First-principles data

gas-phase dissociation dmbd → CH3C(CH2)C(CH)CH3 + H, parent molecule: 2,3-dimethyl-1,3-butadiene
functional: B2GP-PLYP-D3(BJ)//ωB97X-D3(BJ)
remark: not checked against measurements
BDE at 0 K: 4.72 eV

a shorted capacitor of polar (Pca21) Hf0.5Zr0.5O2 (001) between B-ended ZrB2(0001) electrodes, 8 cation planes thick, ordered alloy, AlB2-type ZrB2 strained to fit the film, abrupt single-domain model, polarization counted from cubic fluorite
functional: r2SCAN+rVV10
remark: not checked against measurements
zero-field surface-normal polarization of the local structure at mid-thickness (cubic fluorite taken as P = 0): 62.8 μC/cm2
displacement field D in the middle of the film: 63.8 μC/cm2
out-of-plane strain at the film center relative to bulk with the same in-plane lattice parameters: -0.6 %
mean out-of-plane polar cation–anion off-centring in the bulk material: 0.29 Å

amorphous In-Ga-Zn oxide (In:Ga:Zn = 10:1:1), O atom (bonded to 3 In and 1 Ga; 3.68 Å from the defect) at interstitial H (charge -1; as H on metal; nearest metals In at 1.9 Å, In at 2.3 Å, In at 2.9 Å, Ga at 3.1 Å and Ga at 3.4 Å)
functional: r2SCAN meta-GGA
remark: not checked against measurements; a learned potential made the glass; usually not the lowest form at this charge; without the cell's charged background, about 0.2 eV higher per unit of positive charge; with the core hole its sign may differ
ΔE$_{B}$(O 1s, initial state) with respect to the pristine-film O average: 0.41 eV
initial-state chemical shift of the O 1s XPS binding energy from the same atom's defect-free value: 0.02 eV

Rh(CF$_{3}$C(O)CC(CF$_{3}$)O)(CO)$_{2}$ adsorbate on the Rh(111) slab
functional: RPBE//rev-vdW-DF2
remark: the same calculation in rev-vdW-DF2 missed its lab check
E$_{form}$ (ref. Rh(s), CH$_{4}$(g), H$_{2}$O(g), HF(g), H$_{2}$(g)): 15.76 eV

amorphous In-Ga-Zn oxide (In:Ga:Zn = 3:1:2), O atom (bonded to 2 In, 1 Ga and 1 Zn; 3.97 Å from the defect) at an O vacancy (charge +2; the missing O was bonded to 4 In; nearest metals In at 2.0 Å, In at 2.3 Å, In at 2.4 Å, In at 2.4 Å and Ga at 3.3 Å)
functional: LAK on r2SCAN geometries
remark: such values missed their lab check; a learned potential made the glass; includes a lasting rearrangement of the glass
electric quadrupole coupling constant C_Q of the O-17 nucleus: 3.20 MHz

amorphous Al$_{2}$O$_{3}$ with 7.2 OH/nm², reaction InMe3 → InC2H6* + CH3* (InMe3 = trimethylindium), lateral cell area: 1.11 nm²
functional: optB88-vdW//r2SCAN+rVV10
remark: r2SCAN+rVV10 missed its lab check on barriers; one patch of a glass that a learned potential made; the slab has a lower form
transition-state level, with the zero of energy at the separated reactants: -0.88 eV

reaction HfCl(OH)(g) + e⁻ → Hf(OH)(g) + Cl⁻(g)
functional: r2SCAN-D4//ωB97X-D3(BJ)
remark: not checked against measurements; the spin-orbit correction may lower a closed shell slightly too much
thermochemical reaction threshold ΔE(0 K): 1.70 eV

polar orthorhombic (Pca21) HfO2 with Si on 6.25% of the cation sites, clamped to the polar phase's (001) plane at +1% biaxial strain, in its own lowest orientation, one quasi-random Hf30Si2O64 cell
functional: r2SCAN meta-GGA
remark: not checked against measurements
shortest lattice parameter of the pseudocubic cell: 4.979 Å
pseudocubic lattice parameter b$_{pc}$, with a$_{pc}$ ≤ b$_{pc}$ ≤ c$_{pc}$: 5.047 Å
longest pseudocubic lattice parameter: 5.351 Å

Si at the coincidence interface of Cu(111) with Si-terminated 3C-SiC(111), ground-state solute site, one solute per 0.72 nm² of interface, lattice-matched at 13:9 surface cells with a 13.9° twist, SiC strained by -1.4% and -1.4%
functional: r2SCAN meta-GGA
remark: an idealized interface, with no sites tried inside the SiC
smallest Si-Si spacing around the solute, measured from the solute atom: 2.39 Å
distance from the Si solute to the nearest Cu atom: 2.46 Å
Q$_{Bader}$(Si solute): -0.12 e
Voronoi volume of the Si solute: 12.1 Å³

Si(100)-2×1 surface saturated with H–Si–Si–OH dimers, all oriented the same way within a row, surface Si atom (bonded to 3 Si, and to N of the adsorbate; 2.8 Å below the adsorbate-free surface's top heavy atom) beside reacted NF3 (split into N (on Si) and 3 × F (on Si)), coverage = 0.85/nm2
functional: r2SCAN+rVV10
remark: other products may be lower
shortest Si–Si bond length: 2.35 Å
maximum bond distance r$_{max}$(Si–Si): 2.42 Å
substrate–adsorbate bond distance d(Si–N): 1.79 Å

4H-SiC/SiO$_{2}$ heterostructure formed on the polar faces (model no. 3), O atom (bonded to 2 Si at 1.59 to 1.60 Å with an angle of 162°; 3.4 Å from the defect's centre; 1.9 Å into the amorphous SiO2 from the interface at the C face (000-1) of 4H-SiC) at a C dangling bond (backed by three Si) with added F (charge 0; at the interface at the C face (000-1) of 4H-SiC) in a stack
functional: HSE06 ΔSCF
remark: atoms' shifts narrowly missed their lab check; one small model of the interface
O 1s chemical shift from the average binding energy in the bulk-like region of the amorphous SiO$_{2}$ in the absence of the defect: -0.34 eV

4H-SiC, potassium replacing carbon, Wyckoff 2b, 4 × Si at ⟨d⟩ = 1.88 Å, all Δμ = 0 relative to the elements
functional: rev-vdW-DF2 with HSE06 band edges
remark: a lower state may be missing; not converged with the cell's size; not checked against measurements
ΔH$_{f}$ (E$_{F}$ = E$_{VBM}$ + E$_{g}$/2): 11.45 eV
ground-state defect charge for E$_{F}$ − E$_{V}$ = E$_{g}$/2: 2 e

In/graphene (single adatom)
functional: transition-state theory on rev-vdW-DF2
remark: the same calculation in r2SCAN+rVV10 missed its lab check on barriers; the prefactor is assumed, and may be tenfold off; only a scale, as the barrier is under 3 kT
hopping rate per path in the easiest direction at 25 °C: 6.3e+11 s⁻¹
hopping rate per path in the easiest direction at 100 °C: 1.2e+12 s⁻¹
hopping rate per path in the easiest direction at 250 °C: 2.9e+12 s⁻¹
hopping rate per path in the easiest direction at 400 °C: 5.1e+12 s⁻¹

gaseous SiF3(O2CH)⁺, doublet, cation of: trifluoro(formato)silane
functional: ωB97X-D3(BJ)
maximum Hirshfeld net spin (α − β) at any one fluorine centre: 0.01
Hirshfeld spin population on the formato ligand: 0.98

Ti substituting for Si at the coincidence interface of C54 TiSi2(001) with Si-terminated 3C-SiC(111), one antisite per 0.59 nm² of interface, 3:7 surface-cell match, rotation angle 10.7°, SiC under 1.6% and 1% in-plane strain, a shortest, c longest
functional: r2SCAN meta-GGA
remark: not checked against measurements; an idealized interface, with no sites tried inside the SiC; includes a transfer of charge that parted faces wouldn't have
free-surface segregation energy from a substitutional site in bulk TiSi2 (negative if bound) (antisite atom on the SiC fracture surface): -0.56 eV

CHC adsorbed on the N/Ti termination of TiN(100)
functional: rev-vdW-DF2
shortest C–Ti bond length between adsorbate and surface: 2.12 Å
r(C–C) within the adsorbate: 1.23 Å
carbon–hydrogen bond length in the adsorbate: 1.07 Å

a-GaZnO (Ga:Zn = 1:1), O atom (bonded to 2 Ga and 1 Zn; 3.28 Å from the defect) at an O vacancy holding one H (charge +1; as H on metal; the missing O was bonded to 2 Ga and 2 Zn; nearest metals Zn at 1.6 Å, Zn at 1.9 Å, Ga at 3.1 Å, Zn at 3.1 Å and Ga at 3.2 Å)
functional: LAK on r2SCAN geometries
remark: such values missed their lab check; a learned potential made the glass; includes a lasting rearrangement of the glass
electric quadrupole coupling constant C_Q of the O-17 nucleus: 6.24 MHz

gas-phase bond fission of TiF$_{3}$ yielding TiF$_{2}$ + F
functional: PBE0-D3(BJ)//ωB97X-D3(BJ)
remark: not checked against measurements
BDE at 0 K: 6.21 eV

clean Ru(0001), C atom (bonded to H, N and 2 C; C-N 1.48 Å, C-C 1.52 to 1.53 Å) of intact adsorbed SiH3(NiPr2), coverage = 0.99/nm2
functional: r2SCAN+rVV10
remark: at best metastable, as a reacted form is lower
carbon–hydrogen bond length: 1.12 Å
height along the surface normal, measured from the adsorbate-free slab's topmost heavy atom: 3.4 Å

gas-phase reaction [InH2(OEt)]2 → 2 InH2(OEt)
functional: a collision-limit estimate on ωB97M(2)//PBE0-D3(BJ)
remark: not checked against measurements
log10 of the upper limit to the high-pressure-limit rate constant (s⁻¹) at 200 °C: -3.4
log10 of the upper limit to the high-pressure-limit rate constant (s⁻¹) at 300 °C: 0.7
log10 of the upper limit to the high-pressure-limit rate constant (s⁻¹) at 400 °C: 3.6

indium gallium zinc oxide InGaZnO$_{4}$ in P2/m, #10, pair made of interstitial hydrogen and the gallium vacancy, cation-ordered structure, total magnetic moment 1 μB for q = +1 and 0 μB for q = 0
functional: HSE06 + one-dimensional multiphonon theory
remark: one charge is never the lowest (negative U); the carrier changes its orbital on the way; other routes probably dominate; such values missed their lab check badly, and real capture can be far faster
electron capture cross section by direct multiphonon emission at room temperature for the defect in charge state +1: 5.1e-18 cm²
electron capture cross section by direct multiphonon emission at 150 K for the defect in charge state +1: 1.2e-17 cm²
electron capture cross section by direct multiphonon emission at 450 K for the defect in charge state +1: 3e-18 cm²
electron capture coefficient C$_{n}$ at room temperature by direct multiphonon capture, initial charge state +1: 1.2e-10 cm³/s
E$_{σ}$ for electron capture near 300 K, initial charge state q = +1: -0.03 eV

gas-phase dissociative ionization e⁻ + W(OMe)3 → W(OMe)2 + OCH3⁺ (rearranged) + 2 e⁻
functional: r2SCAN-D4//ωB97X-D3(BJ)
remark: not checked against measurements; a ground state's spin is unsure
thermochemical reaction threshold ΔE(0 K): 11.26 eV

WCl$_{6}$ adsorbed on the α-quartz SiO$_{2}$ (0001) surface (9.7 geminal silanols nm⁻²), adsorbed as the whole molecule, 0.70 per square nanometre
functional: HSE06-D3//r2SCAN+rVV10
remark: the same calculation in r2SCAN+rVV10 missed its lab check
energy of adsorption, negative when adsorption is favorable: -0.50 eV

monoclinic HfO$_{2}$, cobalt replacing hafnium
functional: r2SCAN with HSE06 band edges
remark: less sure for a partly filled d or f shell; the host's gap may be too narrow; this method missed its lab check
(+1/0) CTL above the VBM: 0.79 eV
(+1/0) CTL below the CBM: 4.90 eV
(0/-1) CTL above the VBM: 1.29 eV
(0/-1) CTL below the CBM: 4.40 eV
(-1/-2) CTL above the VBM: 2.38 eV
(-1/-2) CTL below the CBM: 3.31 eV

diamond-cubic Ge in Fd-3m, interstitial Zn, neutral, 1e20 defects/cm³
functional: r2SCAN + T-matrix and Boltzmann transport
remark: this method missed its lab check; sensitive to a small gap between the defect's levels
mean inverse phonon lifetime at 0.5 THz from defect-induced force-constant changes alone: 0.040 ns⁻¹
mean inverse phonon lifetime at 1 THz from defect-induced force-constant changes alone: 0.66 ns⁻¹
mean inverse phonon lifetime at 1.5 THz from defect-induced force-constant changes alone: 6.7 ns⁻¹
mean inverse phonon lifetime at 2 THz from defect-induced force-constant changes alone: 72 ns⁻¹
mean inverse phonon lifetime at 3 THz from defect-induced force-constant changes alone: 33 ns⁻¹
mean inverse phonon lifetime at 4 THz from defect-induced force-constant changes alone: 30 ns⁻¹

scandium platinum silicide ScPtSi in Pnma, #62, structure optimized with r2SCAN, axes chosen so that c > a > b
functional: PBEsol + Boltzmann transport with a constant mean free path
remark: the same calculation in r2SCAN missed its lab check; so anisotropic that a polycrystal's value can lie far from the mean
ordinary Hall coefficient for B ∥ a and ω$_{cτ}$ ≪ 1 at 295 K (R$_{H}$ < 0 for electrons): 3.80 ×10⁻¹⁰ m³/C
weak-field ordinary Hall coefficient at 295 K with the magnetic field along the b axis: 1.67 ×10⁻¹⁰ m³/C
R$_{H}$ (ordinary, B → 0, B ∥ c, T = 295 K, negative if electron-like): 2.61 ×10⁻¹⁰ m³/C
ordinary ⟨R$_{H}$⟩ (295 K, B → 0, orientation average): 2.69 ×10⁻¹⁰ m³/C

conversion of HBr and InCl$_{2}$(AsH$_{2}$)(H$_{2}$O) to AsH$_{3}$ and InBrCl$_{2}$(H$_{2}$O) in an aqueous medium, un-ionized molecules at 1 M in pure water, without explicit solvation
functional: ωB97M-V/C-PCM//B3LYP-D4
remark: checked against only a few measurements
ΔG at 25 °C: -43.4 kJ mol⁻¹

borophosphosilicate glass with a 3:2:14 molar ratio of boron to phosphorus to silicon (model composition Si$_{28}$B$_{6}$P$_{4}$O$_{75}$), one triplet O2 molecule, at rest in the deepest energy well of a single cell, centered 3.01 Å from the closest atom of the undisturbed matrix, with a closest O–O contact of 3.05 Å
functional: r2SCAN+rVV10
remark: the glass is a bond-switching model; the search can miss sites where the gas takes an electron or reacts
highest harmonic eigenfrequency of the guest with the glass immobilised: 1620 cm^-1
ω$_{harm}$ of the guest (2nd highest mode, fixed host): 120 cm^-1
3rd highest harmonic eigenfrequency of the guest with the glass immobilised: 100 cm^-1
harmonic vibrational frequency of the guest's 4th highest mode with the glass atoms frozen: 70 cm^-1
harmonic vibrational frequency of the guest's 5th highest mode with the glass atoms frozen: 60 cm^-1
harmonic vibrational frequency of the guest's 6th highest mode with the glass atoms frozen: 40 cm^-1

lanthanum nickel phosphide LaNi$_{5}$P$_{3}$ in Cmcm, #63, DFT-r2SCAN optimised structure, a$_{0}$ < c$_{0}$ < b$_{0}$
functional: LAK + Boltzmann transport with a constant mean free path
remark: the same calculation in r2SCAN missed its lab check
ordinary Hall coefficient for B ∥ a and ω$_{cτ}$ ≪ 1 at 295 K (R$_{H}$ < 0 for electrons): 2.32 ×10⁻¹⁰ m³/C
weak-field ordinary Hall coefficient at 295 K with the magnetic field along the b axis: 0.633 ×10⁻¹⁰ m³/C
R$_{H}$ (ordinary, B → 0, B ∥ c, T = 295 K, negative if electron-like): 3.15 ×10⁻¹⁰ m³/C
ordinary ⟨R$_{H}$⟩ (295 K, B → 0, orientation average): 2.04 ×10⁻¹⁰ m³/C

rutile GeO$_{2}$, nitrogen replacing oxygen
functional: DD-RSH-CAM
closest nitrogen–oxygen distance, charge state +1: 1.54 Å
distance of the N atom from the lattice site, charge +1: 0.32 Å
closest nitrogen–germanium distance, charge state 0: 1.92 Å
distance of the N atom from the lattice site, charge 0: 0.03 Å
closest nitrogen–germanium distance, charge state -1: 1.82 Å
distance of the N atom from the lattice site, charge -1: 0.00 Å

L12 Al$_{3}$Sc Σ5 (210)[001] STGB containing Mn substituted for Al, with 2.68 solute atoms per square nanometre
functional: LDA + Landauer transport
remark: the same calculation in r2SCAN missed its lab check on pure metals' clean boundaries; what a magnetic solute adds depends strongly on the functional; may not be converged
ΔRA relative to the clean boundary: 0.8 fΩ m²
RA product: 2.29 fΩ m²
R̄: 56.9 %
areal Landauer conductance: 0.2488 ×10¹⁵ S/m²

fluorinated bixbyite In$_{2}$O$_{3}$(111) (3.4 bridging F/nm²) after adsorption of 1.1 HF/nm², lateral cell area of 1.78 nm²
functional: r2SCAN+rVV10
remark: a rebuilt layer, which a real surface needn't reach; from a provisional projection
initial-state average ICOHP of the back bonds to In left unbroken, for surface O that gains 1 added H neighbors: -4.27 eV
bond-averaged ICOHP for intact back bonds from surface O with 1 added H to neighboring In, after modification: -3.86 eV